DFT results

With r²SCAN+U, we obtain for CaMnO2 (I41/amd) a density ρ of 4.28 g/cm^3 and an energy relative to competing phases of 17 meV/atom.
With r²SCAN+rVV10, we obtain for orthorhombic OsTa₅Se₃ (Pmmn) a density ρ of 13.20 g/cm^3, an energy relative to competing phases of 135 meV/atom, a cohesive energy (E_coh) of 7.01 eV atom⁻¹ and an electronic DOS g(EF) of 0.45 per eV per atom.
With r²SCAN+U, we obtain for monoclinic NiFe₂OF₆ (C2/c) a density ρ of 4.36 g/cm^3.
With DFT-PBE, we obtain for rhombohedral Tb₂PtAl₆Si₄ (R3̄m) a density ρ of 5.11 g/cm^3, an energy relative to competing phases of -3 meV/atom and an electronic DOS g(EF) of 0.24 per eV per atom.